Simulation summary

With HSE06, we obtain for a (110) slab of Ti2WCu (P4/mmm) (d_slab = 8.9 Å) a workfunction of 4.51 eV.
With HISS+SOC, we obtain for a (100) slab of RuRh2Pt (I4/mmm) (d_slab = 3.8 Å) a workfunction of 5.19 eV.
Calculations on a neutral vacant I site (Va_I) in a sheet of Sc2S2BrI (supercell size: 36 atoms) with HSE06 (remark: doubtful) yield a workfunction of 4.15 eV.
With HSE06, we obtain for the (100) surface of Ti5Te (Cmmm) (4.0 Å film) a workfunction of 3.85 eV.
Calculations on a (11-20) slab of Pt2Ga2Al (P-3m1) (d_slab = 12.7 Å) with PBEsol yield a workfunction of 4.83 eV.
With optB88-vdW, we obtain for a (10-10) slab of Ta2RuN3 (P-62m) (d_slab = 17.7 Å) a workfunction of 5.02 eV.
Calculations on a (10-10) slab of Rb3K2AgSb2 (R-3m) (d_slab = 8.7 Å) with r2SCAN yield a workfunction of 2.34 eV.
Calculations on a (110) slab of Ta4Rh5In (P4/mmm) (d_slab = 6.1 Å) with r2SCAN yield a workfunction of 4.50 eV.